Task: estimate the GGA-PBEsol result for adsorbed atomic I on the (111) surface of Cu (Fm-3m) (unreconstructed, with the A step (close-packed, with a square microfacet), on the vicinal (557) surface with terraces 12.4 Å wide, one I per 7.6 Å of step, with I at the step, bonded to 2 Cu of the step's edge, 2 Cu of the step's foot and 1 Cu of the terrace).
Answer: vertical distance above the unrelaxed step edge 0.44 Å, Δx from the unrelaxed step edge (+x towards the lower terrace) 2.15 Å and closest I-Cu contact 2.63 Å

Task: estimate the GGA-PBEsol result for the solute Al on the (111) surface of Rh (Fm-3m) (unreconstructed, with the B step (close-packed, with a triangular microfacet), on the vicinal (332) surface with terraces 12.3 Å wide, one Al per 8.0 Å of step, with Al in place of a step-edge Rh atom).
Answer: vertical distance above the unrelaxed step edge -0.12 Å, Δx from the unrelaxed step edge (+x towards the lower terrace) -0.12 Å and closest Al-Rh contact 2.55 Å